Formula & Case & Theory & Remark & Result \\
\hline
amorphous In-Ga-Zn oxide (In:Ga:Zn = 3:1:2) & O atom (bonded to 3 In; 2.15 Å from the defect) at an O vacancy (charge +2; the missing O was bonded to 1 In and 2 Zn; nearest metals Zn at 2.2 Å, In at 2.6 Å, Zn at 2.9 Å, Zn at 3.2 Å and In at 3.2 Å) & HSE06 on r²SCAN geometries & such values missed their lab check; a learned potential made the glass & quadrupole coupling C_Q of ¹⁷O 4.84 MHz \\
amorphous In-Ga-Zn oxide (In:Ga:Zn = 1:3:2) & O atom (bonded to 3 Ga; 3.30 Å from the defect) at an O vacancy (charge +2; the missing O was bonded to 1 In and 2 Ga; nearest metals Ga at 2.2 Å, In at 2.6 Å, Ga at 3.0 Å, Zn at 3.4 Å and In at 3.5 Å) & r2SCAN meta-GGA & such values missed their lab check; a learned potential made the glass; includes a lasting rearrangement of the glass & quadrupole coupling C_Q of ¹⁷O 5.19 MHz; field-gradient asymmetry η 0.28 \\
amorphous indium-gallium oxide (1:1 In:Ga) & O atom (bonded to 2 In and 1 Ga at 1.84 to 2.20 Å) (the lower in coupling of 2 such), no defects, quench #2 & LAK on r²SCAN geometries & such values missed their lab check; a learned potential made the glass & quadrupole coupling C_Q of ¹⁷O 4.50 MHz \\
amorphous InGaZnO_x (In/Ga/Zn molar ratio 1/2/1) & Ga atom (bonded to 4 O; to 5 O without the defect; 2.62 Å from the defect) at an O vacancy holding one H (charge -1; as H on metal; the missing O was bonded to 3 Ga; nearest metals In at 1.6 Å, Zn at 1.7 Å, In at 2.6 Å, Ga at 2.7 Å and Zn at 3.9 Å) & r2SCAN meta-GGA & such values missed their lab check; a learned potential made the glass; metals trap two of the electrons, and in HSE06 such forms are almost never as stable as charge +1 & quadrupole coupling C_Q of ⁷¹Ga -13.6 MHz; field-gradient asymmetry η 0.81 \\